Calculated properties

Q: What does optB88-vdW give for a neutral Pt vacancy in orthorhombic PtSi in Pnma (32-atom cell)?
A: The density of states within about 0.4 eV of the Fermi energy is 0.244 states/eV per atom.

Q: What does PET-OMAD-S (machine-learned potential) give for a neutral interstitial hydrogen atom (H<sub>i</sub>) in Li<sub>2</sub>Ca in Fd-3m (24-atom supercell, Li-rich conditions)?
A: The defect formation energy is -0.7 eV.

Q: What does DFT-LDA give for the (11-20) surface plane of HfWC in P3m1 (7.7 Å thick layer)?
A: The density of states within about 0.2 eV of the Fermi energy is 0.711 states/eV per atom.

Q: What does RPBE give for the (100) surface plane of NaAlGe in P4/nmm (4.2 Å thick layer)?
A: The ionization potential is 3.1 eV.

Task: estimate the r2SCAN+SOC result for substitutional lead on the aluminum site (Pb<sub>Al</sub>) (site 2 of 2) in Zn<sub>3</sub>Al<sub>2</sub>SnO<sub>8</sub> in Cm (1/4 substitution) (remark: doubtful: it includes the strain energy of another functional's geometry).
Answer: substitutional energy 7.7 eV

Q: What does DFT-LDA give for a 2D slab of MoSSe in Pnma (4-layer)?
A: The E<sub>vac</sub> − E<sub>CBM</sub> is 4.4 eV.

Task: estimate the DFT-LDA result for a neutral interstitial oxygen atom (O<sub>i</sub>) in ZrTiN<sub>2</sub> in R-3m (28-atom host supercell, chemical potentials taken from the elemental phases) (remark: doubtful: it includes the strain energy of another functional's geometry).
Answer: defect formation energy -0.7 eV

Q: What does DFT (PBE) give for Hf<sub>5</sub>Te<sub>4</sub> in I4/m?
A: The density of states within about 0.2 eV of the Fermi energy is 0.546 states/eV per atom.

Q: What does PBE+D3(BJ) give for a (001)-oriented film of copper (roughly 7 angstroms thick)?
A: The calculated energy band gap is 0.0 eV.

Task: estimate the DFT (PBEsol) result for a (010)-oriented film of CoFe (~12 Å thick ({110} of the parent cubic lattice), outermost Fe replaced by Mn).
Answer: density of states within about 0.2 eV of the Fermi energy 0.986 states/eV per atom, spin polarisation near the Fermi level -44.29 % and largest on-site spin moment 3.205 μ_B

Q: What does DFT (PBEsol) give for YInSi<sub>2</sub>O<sub>7</sub> in C2?
A: The direction-averaged hole mass m<sub>h</sub> (harmonic mean) is 2.355 m₀, the VRH shear modulus G is 58.85 GPa, the isotropic Young's modulus in the Voigt–Reuss–Hill (VRH) scheme is 155.7 GPa, the maximum zone-centre vibrational frequency of the computational cell is 1064 cm-1, the alloy formation enthalpy from the C2/m parent compounds In<sub>2</sub>Si<sub>2</sub>O<sub>7</sub> and Y<sub>2</sub>Si<sub>2</sub>O<sub>7</sub> is 5.560 meV per atom and the Poisson's ratio (Hill) is 0.323.

Task: estimate the r2SCAN meta-GGA result for the (111) surface plane of L12 Cu<sub>3</sub>Au in Pm-3m (8.6 Å thick layer) (remark: doubtful: the k-mesh, or the interpolation on it, may be too coarse).
Answer: density of states within about 0.2 eV of the Fermi energy 0.191 states/eV per atom